Ag diffusion along the Σ9 (221)[1$\bar{1}$0] STGB in fcc Rh by r2SCAN (remark: this method missed its lab check) => energy of the segregated solute minus that at its most stable site in bulk Rh -0.34 eV